DFT (r2SCAN) gives rhombohedral ZnNa4Sb2 in R-3m a hole mass (harmonic mean over directions) of 0.620 m_e.

PBEsol+D3(BJ) gives tetragonal Pb2BeMgP4 in I-4 (remark: doubtful: the gap is so narrow that the bands may be inverted) a hole mass (harmonic mean over directions) of 0.102 m_e.

DFT (PBEsol) predicts that Cs4Na3LiSe4 in I-42m has a hole mass (harmonic mean over directions) of 1.026 m_e, a shear modulus (Hill average) of 10.20 GPa, a Young's modulus (Hill average) of 26.17 GPa, a highest zone-centre vibration of the computed cell of 256.6 cm⁻¹, an energy of mixing from CsNaSe and CsLiSe in the P4/nmm structure of 10.12 meV/atom and a Poisson's ratio (Hill average) of 0.283.

DFT (PBEsol) gives orthorhombic Al4PAsSb2 in Amm2 a hole mass (harmonic mean over directions) of 0.213 m_e, a shear modulus (Hill average) of 34.54 GPa, a Young's modulus (Hill average) of 87.91 GPa, a Poisson's ratio (Hill average) of 0.273 and a Vickers hardness (empirical estimate) of 5.216 GPa.

DFT (r2SCAN) predicts that LaYIn2O6 in Pmn21 has a hole mass (harmonic mean over directions) of 1.111 m_e, a highest zone-centre vibration of the computed cell of 616.5 cm⁻¹ and an energy of mixing from LaInO3 and YInO3 in the Pnma structure of 4.425 meV/atom.

DFT (r2SCAN) gives monoclinic Ga4Al2InP4Sb3 in Cm a hole mass (harmonic mean over directions) of 0.284 m_e, a highest zone-centre vibration of the computed cell of 422.9 cm⁻¹ and an energy of mixing from InGa6P4Sb3 and InAl6P4Sb3 in the Cm structure of -9.118 meV/atom.

DFT (PBEsol) predicts that rhombohedral Zn2Cd2BeTe5 in R3m has a hole mass (harmonic mean over directions) of 0.237 m_e, a shear modulus (Hill average) of 19.61 GPa, a Young's modulus (Hill average) of 51.62 GPa, an elastic constant C11 of 73.82 GPa and an elastic constant C12 of 31.50 GPa.

revTPSS gives tetragonal Ga2NaLiS4 in I-4 a hole mass (harmonic mean over directions) of 0.710 m_e.